Compound	Space group	Method	Result
orthorhombic La3Cu2Zn9	Immm	r2SCAN	interband ε2 (0.5 eV) 99; interband ε2 (0.75 eV) 75; interband ε2 (1 eV) 50; interband ε2 (1.25 eV) 33; interband ε2 (1.5 eV) 28; interband ε2 (2 eV) 20
Ge2WF8	P-1	r2SCAN+U+rVV10	elastic constant (C11) 29.7 GPa; elastic constant (C12) 11.1 GPa; elastic constant (C13) 8.0 GPa; elastic constant (C22) 53.5 GPa; elastic constant (C23) 30.7 GPa; elastic constant (C33) 45.4 GPa
tetragonal CaNi2GeP	I4mm	r2SCAN	interband ε2 (0.5 eV) 53; interband ε2 (0.75 eV) 28; interband ε2 (1 eV) 16; interband ε2 (1.25 eV) 14; interband ε2 (1.5 eV) 11; interband ε2 (2 eV) 8.7
C10H18O4	P-1	r2SCAN+rVV10	mean electron mass 2.40 electron masses